A C atom (in C2H5; bonded to 2 H and C, and to 3 Cu of the surface) of the adsorbed product of the step ZnEt* → Zn* + Et* (earlier: ZnEt2 dissociates at its bond to Et) on bare Cu(111) (coverage 1.14 per nm²) was studied in r2SCAN ΔSCF on r2SCAN+rVV10 geometries (remark: not checked against measurements; the product may have lower forms), where its C 1s core-level shift vs. C bonded to 3 H and C in gaseous DEZ (adsorbate-free surface work function added) equals -1.83 eV, its initial-state part of the C 1s shift (relative to C bonded to 3 H and C in gaseous ZnEt2, after adding the adsorbate-free surface's work function) equals 1.85 eV and its final-state (screening) part of the C 1s shift (relative to C bonded to 3 H and C in gaseous ZnEt2, after adding the adsorbate-free surface's work function) equals -3.68 eV.
Within RPBE ΔSCF on r2SCAN+rVV10 geometries, a C atom (in C3H9Si; bonded to 3 H and Si, and to Ta of the surface; one of 2 alike) of the adsorbed product of the step SiHMe3 → SiMe3* + H* on bare Ta(110) slab (coverage 0.81 per nm²) (remark: not checked against measurements; the product may have lower forms) is found to have a core-level C 1s binding-energy shift (relative to C bonded to 3 H and Si in gaseous SiHMe3, after adding the adsorbate-free surface's work function) of -1.30 eV.
A C atom (bonded to 5 Ti at 2.01 to 2.13 Å; 2.1 Å from the defect's centre; 2.0 Å into the electrode from the electrode's outer plane) at a Ti vacancy (in the electrode's outer plane) in a stack of Ti3AlC(001)/monoclinic HfO2(001)/Ti3AlC(001) was studied in PBEsol ΔSCF on r2SCAN geometries (remark: atoms' shifts narrowly missed their lab check; one small model of the interface; atoms move off their sites; the stack's own moments are left out), where its ΔE_B(C 1s) relative to the same atom in the defect-free system equals -0.27 eV, its initial-state component of the C 1s CLS vs. the same atom in the defect-free cell equals -0.15 eV and its final-state term of ΔE_B(C 1s) relative to the same atom in the defect-free model equals -0.12 eV.
Within r2SCAN ΔSCF on r2SCAN+rVV10 geometries, a C atom (in a molecule with no bond to the surface; bonded to 3 H and C) of intact adsorbed SiMe3(OEt) on O-precovered Ru(0001) (0.25 ML, hcp sites, 2×2) (coverage 0.99 per nm²) (remark: not checked against measurements) is found to have a core-level C 1s binding-energy shift (relative to C bonded to 3 H and C in gaseous SiMe3(OEt), after adding the adsorbate-free surface's work function) of -0.91 eV, an initial-state part of the C 1s shift (relative to C bonded to 3 H and C in gaseous SiMe3(OEt), after adding the adsorbate-free surface's work function) of 1.60 eV and a final-state (screening) part of the C 1s shift (relative to C bonded to 3 H and C in gaseous SiMe3(OEt), after adding the adsorbate-free surface's work function) of -2.51 eV.
Within HSE06 ΔSCF on r2SCAN+rVV10 geometries, a C atom (in a molecule with no bond to the surface; bonded to 3 H and Si; one of 6 alike) of intact adsorbed SiMe3(NHSiMe3) on (OH + H)/Si(100)-(2×1) (one pair per dimer, all OH on one side of the row) (coverage 0.85 per nm²) (remark: not checked against measurements; the surface is metastable, as it has a lower form) is found to have a core-level C 1s binding-energy shift (relative to C bonded to 3 H and Si in gaseous SiMe3(NHSiMe3)) of -0.67 eV.
Within RPBE ΔSCF on r2SCAN+rVV10 geometries, a C atom (bonded to H and 2 C; one of 3 alike) of intact adsorbed pyridine on Ir(111), with a quarter layer of O in fcc hollows (2×2) (coverage 0.98 per nm²) (remark: not checked against measurements; at best metastable, as a reacted form is lower) is found to have a core-level C 1s binding-energy shift (relative to C bonded to H and 2 C in gaseous pyridine, a mean over 3 such atoms, after adding the adsorbate-free surface's work function) of -0.61 eV.
Within r2SCAN ΔSCF on r2SCAN+rVV10 geometries, a C atom (in C6H18N3Zr; bonded to 3 H and N; one of 6 alike) of the adsorbed product of the step O-H* + Zr(NMe2)4 → O-Zr(NMe2)3* + HNMe2 on hydroxylated m-ZrO2(-111) slab with 4.5 bridge-bonded OH per nm² of surface (coverage 0.75 per nm²) (remark: not checked against measurements; the product may have lower forms) is found to have a C 1s core-level shift (CLS) vs. gas-phase Zr(NMe2)4 C bonded to 3 H and N, mean of 8 alike atoms of -0.79 eV, an initial-state part of the C 1s shift (relative to C bonded to 3 H and N in gaseous Zr(NMe2)4, a mean over 8 such atoms) of 0.36 eV and a final-state (screening) component of the C 1s core-level shift relative to C bonded to 3 H and one N neighbour in gaseous tetrakis(dimethylamido)zirconium, averaged over 8 such atoms of -1.15 eV.
A C atom (in C3H10NSi; bonded to 3 H and Si; one of 3 alike) of the adsorbed product of the step SiMe3(NHSiMe3) → SiMe3* + NHSiMe3* on bare TiN(100) surface (coverage 0.86 per nm²) was studied in r2SCAN ΔSCF on r2SCAN+rVV10 geometries (remark: not checked against measurements; the program warned about the relaxation's electronic state; the product may have lower forms; the hole is probably overscreened in this small cell; a charge-transfer final state, so the main line may lie higher), where its core-level C 1s binding-energy shift (relative to C bonded to 3 H and Si in gaseous SiMe3(NHSiMe3), after adding the adsorbate-free surface's work function) equals -1.31 eV and its final-state (screening) part of the C 1s shift (relative to C bonded to 3 H and Si in gaseous SiMe3(NHSiMe3), after adding the adsorbate-free surface's work function) equals -1.23 eV.
Within PBEsol ΔSCF on r2SCAN+rVV10 geometries, a C atom (bonded to 3 H and C) of intact adsorbed butanal on bare Co(0001) slab (coverage 1.19 per nm²) (remark: not checked against measurements; the hole is probably overscreened in this small cell; a charge-transfer final state, so the main line may lie higher) is found to have a core-level C 1s binding-energy shift (relative to C bonded to 3 H and C in gaseous butanal, after adding the adsorbate-free surface's work function) of -0.35 eV.
Within r2SCAN ΔSCF on r2SCAN+rVV10 geometries, a C atom (in C2H6N; bonded to 3 H and N; C-N 1.46 Å) of reacted Ta(NMe2)5 (split into C8H24N4Ta (on Mo and O) and C2H6N (on Mo)) on Mo(110) slab with a p(2×1) array of O adatoms in threefold-coordinated hollows (½ monolayer) (coverage 0.89 per nm²) (remark: not checked against measurements; other products may be lower) is found to have a C 1s binding energy plus the adsorbate-free surface's work function, minus the 1s binding energy of C bonded to 3 H and N in gas-phase Ta(NMe2)5 of -0.30 eV.
A C atom (in C4H10Ga; bonded to 3 H and C; 2.3 Å above the adsorbate-free surface's top heavy atom) of the adsorbed product of the step GaEt3 → GaEt2* + Et* on bare monoclinic HfO2(-111) (coverage 0.76 per nm²) was studied in r2SCAN ΔSCF on r2SCAN+rVV10 geometries (remark: not checked against measurements; the product may have lower forms), where its C 1s XPS chemical shift vs. C bonded to 3 H and one C in gaseous TEGa equals -0.31 eV, its initial-state part of the C 1s shift (relative to C bonded to 3 H and C in gaseous GaEt3) equals 0.89 eV and its relaxation (final-state) contribution to the C 1s core-level shift relative to C bonded to 3 H and C in gaseous Ga(C2H5)3 equals -1.20 eV.
Within PBEsol ΔSCF on r2SCAN+rVV10 geometries, a C atom (bonded to 3 H and Si; one of 3 alike) of intact adsorbed SiHMe3 on F/a-Al2O3 at 7.2 F atoms nm⁻² (coverage 0.90 per nm²) (remark: not checked against measurements; one small patch, and a learned potential made the glass; the surface is metastable, as it has a lower form) is found to have a core-level C 1s binding-energy shift (relative to C bonded to 3 H and Si in gaseous SiHMe3) of 0.33 eV.
A C atom (in a molecule with no bond to the surface; bonded to 3 H and Si; one of 3 alike) of intact adsorbed SiMe3(NH2) on α-cristobalite SiO2(101) with 4.9 single silanols per nm² (coverage 0.61 per nm²) was studied in HSE06 ΔSCF on r2SCAN+rVV10 geometries (remark: not checked against measurements), where its core-level C 1s binding-energy shift (relative to C bonded to 3 H and Si in gaseous SiMe3(NH2)) equals 0.01 eV.
A C atom (bonded to 3 H and Al; one of 2 alike) of intact adsorbed AlMe2Cl on hydroxylated anatase TiO2(001), with 4.7 terminal OH per nm² (coverage 0.78 per nm²) was studied in HSE06 ΔSCF on r2SCAN+rVV10 geometries (remark: not checked against measurements; the real surface's full reconstruction is left out; at best metastable, as a reacted form is lower), where its C 1s BE shift from the vapor-phase Me2AlCl value for C with bonds to 3 H and Al equals -1.55 eV.
C on B's site in h-BN (P63/mmc) (at the measured lattice, charge -1, atom: C with 3 N at 1.49 Å, part of the defect) was studied in PBEsol ΔSCF on r2SCAN geometries (remark: such values missed their lab check), where its C 1s core-level binding energy shift relative to substitutional C on the N site in charge state -1 equals 3.96 eV.
A C atom (in C5H5Mg; bonded to H, 2 C and Mg; one of 3 alike) of the adsorbed product of the step N-H* + MgCp2 → N-Mg(C5H5)* + CpH on AlN(10-10) with one NH2 on each surface Al atom and one H on each surface N atom (coverage 1.08 per nm²) was studied in PBEsol ΔSCF on r2SCAN+rVV10 geometries (remark: not checked against measurements; the product may have lower forms), where its carbon 1s core-electron binding energy shift (ΔCEBE) relative to the C site bonded to H, 2 C and Mg in a free magnesocene molecule equals -1.53 eV.